* Mg₃S₂Se (space group No. 71): r2SCAN0 calculated band gap E_g 4.36 eV
* AgAu (space group No. 12): DFT-HSE06 calculated band gap E_g 0.00 eV
* Rh₂Pd (space group No. 164): HISS calculated band gap E_g 0.00 eV
* Li₂PdBa (space group No. 166), lattice fixed to that of BaPdAg₂: DFT-HSE06 calculated band gap E_g 0.00 eV
* Mo₃Nb₂Ti (space group No. 38): HSE12s calculated band gap E_g 0.00 eV
* AlMo₂TiN₄ (space group No. 156): HISS+SOC calculated band gap E_g 0.00 eV
* Ga₂Ag₃ (space group No. 164): DFT-HSE06 calculated band gap E_g 0.00 eV
* AlPd₂V (space group No. 225), lattice fixed to that of VNi₂Al: BLYP calculated band gap E_g 0.00 eV
* Ca₂GeSiN₄ (space group No. 82): B3PW91 calculated band gap E_g 5.39 eV
* TaTiNb4Si4 (space group P4/m), -0.5% biaxial strain in the (001) plane: DFT-HSE06 calculated band gap E_g 0.00 eV
* BaTiV2O8 (space group P-3m1), on the lattice of BaHfV2O8: PBEsol+U calculated band gap E_g 2.60 eV
* BaCu2O2 (space group I41/amd): DFT-HSE06 calculated band gap E_g 2.58 eV